Calculated properties

Q: What does PBE+U give for EuZnSi₂ [I4₁/amd]?
A: The magnetization M is 0.0 μB per atom.